- AgCuCdSiSe4 (I-4), Cr replacing Cu (Cr_Cu), in the growth that favours it most: r2SCAN with HSE06 band edges (remark: further charges may be stable) formation energy in the +1 charge state with the Fermi level at the valence band maximum 0.66 eV, formation energy in the 0 charge state with the Fermi level at the valence band maximum 1.61 eV
- Cu2ScInO4 (P-3m1), Ho on In's site, in the growth that favours it most: r2SCAN with HSE06 band edges formation energy in the 0 charge state with the Fermi level at the valence band maximum 0.47 eV
- AgSnO(PO4) (C2/c), Sb replacing Sn (Sb_Sn), in equilibrium with the phases into which the crystal would decompose: r2SCAN with HSE06 band edges formation energy in the +1 charge state with the Fermi level at the valence band maximum -1.10 eV, formation energy in the -1 charge state with the Fermi level at the valence band maximum 3.71 eV
- Sr3Si2As4 (C2/c), Si vacancy (V_Si), in the growth that favours it most: r2SCAN+rVV10 with HSE06 band edges (remark: further charges may be stable) formation energy in the +2 charge state with the Fermi level at the valence band maximum 0.37 eV, formation energy in the +1 charge state with the Fermi level at the valence band maximum 1.27 eV, formation energy in the 0 charge state with the Fermi level at the valence band maximum 2.06 eV, formation energy in the -1 charge state with the Fermi level at the valence band maximum 3.28 eV, formation energy in the -2 charge state with the Fermi level at the valence band maximum 4.34 eV